Calculated properties

ordered GaP0.8Sb0.2 (Imm2, orthorhombic) / PET-MAD-S 1.6 (machine-learned potential) / bulk elastic modulus 71 GPa